Calculated properties

Calculations on a Zn atom (bonded to 4 O; 3.61 Å from the defect) at interstitial H (charge +1; as a hydroxyl; nearest metals Zn at 2.5 Å, In at 2.6 Å, In at 2.6 Å, In at 2.7 Å and Ga at 2.9 Å) in amorphous InGaZnO4 of low density (5.53 g/cm³) with HSE06 on r2SCAN geometries (remark: such values missed their lab check; a learned potential made the glass) yield a quadrupole coupling C_Q of ⁶⁷Zn of 21.4 MHz.